We ran HSE06 hybrid DFT on an ordinary Si-Si bond with one extra N, near the interface of SiO2 with Si(001) (0.2 Å deep in a-SiO2, measured from interface 2) (remark: one site in one model; the defect moves or rebonds away from this site; this method missed its lab check) and found that its (+1/0) charge transition level above the Si VBM is 0.63 eV.